First-principles data

Calculations on Hf3ZrCo4Zn4 (space group No. 8) with r2SCAN yield a formation energy of -0.3 eV/atom.
With r2SCAN+SOC, we obtain for AuAg8 (space group No. 139) (remark: doubtful: it includes the strain energy of another functional's geometry) a formation energy of 0.0 eV/atom.
Calculations on BaSrSn2F12 (space group No. 166) with PBEsol yield a formation energy of -3.1 eV/atom.
With r2SCAN, we obtain for HfSnS2 (space group No. 166) a formation energy of -1.2 eV/atom.
Calculations on Fe5Pt (space group No. 166) with PBEsol (remark: not the ground state) yield a formation energy of 0.6 eV/atom.
With HSE06+D3(BJ), we obtain for Sn2S2SeTe (space group No. 6) (remark: doubtful: it includes the strain energy of another functional's geometry) a formation energy of -0.4 eV/atom.
With PBEsol, we obtain for MgYAu2 (space group No. 123) a formation energy of -0.8 eV/atom.
Calculations on Rh3Co7 (space group Amm2) with SevenNet-l3i5 (machine-learned potential) yield a formation energy of 0.0 eV/atom.
Calculations on MgScZr (space group No. 129) with PET-OMat-S (machine-learned potential) yield a formation energy of 0.0 eV/atom.
Calculations on KTmS2 (space group No. 166) with PBEsol yield a formation energy of -1.7 eV/atom.
With PBEsol, we obtain for SrSnO2 (space group No. 59) a formation energy of -2.1 eV/atom.
With r2SCAN, we obtain for Pt2Co5Al7 (space group No. 10) a formation energy of -0.7 eV/atom.